Calculated properties

| formula | space group | theory | mass per unit volume [g/cm^3] | E_compound − E_competing phases [meV/atom] | cohesive energy Ec [eV atom⁻¹] | DOS at EF [per eV per atom] |
|---|---|---|---|---|---|---|
| BiPd2Te2 | P63/mmc | r²SCAN+rVV10 | 9.44 | 30 | 3.63 | 0.48 |